Calculated properties

With r2SCAN+SOC, we obtain for BiVNb2 in P4/mmm, #123 an average volume per atom of 18.6 A^3/atom. With PBEsol, we obtain for SnGeSi6 in Pmm2 (at 1 GPa) an average volume per atom of 21.7 A^3/atom. Calculations on MoV in P4/mmm, #123 ((3,3) superlattice) with PBEsol yield an average volume per atom of 14.1 A^3/atom. Calculations on MoNb2Hf in Immm, #71 with r2SCAN+SOC yield an average volume per atom of 18.2 A^3/atom.